DFT results

bare, unpassivated amorphous InGaZnO4, In atom (bonded to 3 N, and to 2 O of the surface) of intact adsorbed In(NMe2)3, 0.86 nm⁻² coverage
functional: PBEsol ΔSCF on r²SCAN+rVV10 geometries
remark: its lab check passed, but had no case like this; one small patch, and a learned potential made the glass
binding energy offset of the indium 3d5/2 photoemission peak from the substrate's own peak: 0.31 eV

clean bixbyite In2O3(111) surface, surface In atom (bonded to 5 O, and to Cl of the adsorbate; 1.0 Å below the adsorbate-free surface's top heavy atom; one of 2 alike) beside the adsorbed product of the step HfCl4 → HfCl3* + Cl*, 0.56 nm⁻² coverage
functional: r²SCAN ΔSCF on r²SCAN+rVV10 geometries
remark: its lab check passed, but had no case like this; the product may have lower forms
binding energy offset of the indium 3d5/2 photoemission peak from the substrate's own peak: 0.10 eV
initial-state term of ΔE_B(In 3d5/2) relative to the substrate line: 0.04 eV
In 3d5/2 core-level shift from the substrate line (final-state part only): 0.06 eV